Computed values

- monoclinic ScAg$_{3}$As$_{2}$O$_{8}$ (space group C2/m), external pressure of 6 GPa: HSE06 largest Sc–ligand distance in the first coordination shell 2.085 Å, relative volume variation -5.618 %
- monoclinic ScBrI$_{2}$ (space group C2/m), external pressure of 1.5 GPa: HSE06+D3 largest Sc–ligand distance in the first coordination shell 2.856 Å, relative volume variation -9.022 %
- orthorhombic ordered Sc$_{0.25}$Al$_{0.75}$N (space group Amm2), ε_[010] = -1.6%, uniaxial: r2SCAN largest Sc–ligand distance in the first coordination shell 2.055 Å, mean strain normal to the load axis 0.470 %
- monoclinic yttrium scandium carbide (YScC) (space group P2/m), ε_[010] = +2.4%, uniaxial: r2SCAN largest Sc–ligand distance in the first coordination shell 2.344 Å, mean strain normal to the load axis -0.567 %
- orthorhombic Sc$_{2}$Se$_{3}$ (scandium(III) selenide) (space group Immm), ε_[010] = -0.5%, uniaxial: r2SCAN largest Sc–ligand distance in the first coordination shell 2.709 Å, mean strain normal to the load axis 0.118 %
- orthorhombic Sc$_{3}$As$_{2}$S (space group Immm), external pressure of 5 GPa: r2SCAN largest Sc–ligand distance in the first coordination shell 2.660 Å, relative volume variation -4.648 %
- ScVO4 (space group P2/c), -0.8% uniaxial strain along [010]: r2SCAN largest Sc–ligand distance in the first coordination shell 2.371 Å, mean strain normal to the load axis 0.156 %